{"formula": "KRhSe2", "sg": "P-3m1", "case": "(10-10) surface, 16.5 Å film", "xc": "optB88-vdW", "electron affinity [eV]": 2.53}
{"formula": "Ru2Co5", "sg": "R-3m", "xc": "DFT-PBEsol", "elastic constant C13 [GPa]": 135.3, "elastic constant C33 [GPa]": 485.4, "elastic constant C44 [GPa]": 112.1, "largest spin moment on one atom [μB]": 1.703, "Poisson's ratio (Hill average)": 0.285, "longitudinal speed of sound in a polycrystal [km/s]": 6.437}
{"formula": "Nb4WC2N3", "sg": "P-6m2", "case": "neutral niobium antisite on the tungsten site, 40 atoms per supercell", "xc": "DFT-PBEsol", "density of states within about 0.4 eV of the Fermi level [states/eV per atom]": 0.339}
{"formula": "CrRh2Co", "sg": "I4/mmm", "case": "(100)-oriented surface, 3.7-Å-thick slab", "xc": "PBEsol+DMFT", "calculated band gap [eV]": 0.00}
{"formula": "Pd4Sn", "sg": "Fdd2", "xc": "DFT-r2SCAN", "formation energy [eV/atom]": -0.36}
{"formula": "Sr2Pd3CuZn4", "sg": "P-4m2", "case": "gold substitutional on zinc (site 3 of 3), x_Au = 25%", "xc": "optB88-vdW", "density of states within about 0.4 eV of the Fermi level [states/eV per atom]": 0.346}
{"formula": "Ta3Nb5", "sg": "P4/mmm", "case": "(110) surface, 9.3 Å film", "xc": "DFT-HSE06", "work function [eV]": 4.77}
{"formula": "Cu3GaAl2Se6", "sg": "C2", "case": "tin substitutional on aluminum (site 1 of 3), site fraction 1/8", "xc": "GAM", "remark": "doubtful: it includes the strain energy of another functional's geometry", "substitution energy [eV]": 0.75}
{"formula": "Sc3ZrCo8", "sg": "R3m", "case": "Hf substituting for Sc (next to 12 Co, 1 Sc and 3 Zr), 1 in 9", "xc": "DFT-HSE06", "density of states within about 0.4 eV of the Fermi level [states/eV per atom]": 0.745}
{"formula": "Co4Pt6Ni2Cu3Au", "sg": "P1", "xc": "MACE-MPA-0 (machine-learned potential)", "volume [Å³/atom]": 13.6}
{"formula": "La2AuGe", "sg": "Fm-3m", "case": "(110)-oriented surface, 10.5-Å-thick slab", "xc": "HISS+SOC", "remark": "doubtful: it includes the strain energy of another functional's geometry", "surface energy [J/m2]": 0.76}
{"formula": "MnAu6CdAg", "sg": "Cm", "xc": "DFT-HSE06", "calculated band gap [eV]": 0.00}
{"formula": "Ag2CuVTe4", "sg": "P-42m", "xc": "PBEsol+DMFT", "largest lasting moment of a d shell in the paramagnet [μB]": 0.106, "largest instantaneous moment of a d shell [μB]": 1.864}
{"formula": "BiO2", "sg": "C2/c", "case": "zirconium substitutional on bismuth (6-fold site), site fraction 1/12", "xc": "DFT-r2SCAN", "lattice constant a [Å]": 12.38, "lattice constant b [Å]": 5.193, "lattice constant c [Å]": 5.567, "mean distance from the doped site to its 6 nearest neighbours [Å]": 2.108, "change in volume per atom [%]": -0.941}
{"formula": "ordered MoS0.25Se0.5Te1.25", "sg": "Cm", "case": "nitrogen substitutional on selenium (site 2 of 2), site fraction 1/4", "xc": "optB88-vdW", "remark": "doubtful", "net spin moment of the cell [μB]": 0.001, "largest spin moment on one atom [μB]": 0.000}
{"formula": "NiHgF6", "sg": "R-3", "case": "neutral lithium interstitial, 32 atoms per supercell", "xc": "DFT-r2SCAN", "largest shift of a host atom [Å]": 0.361}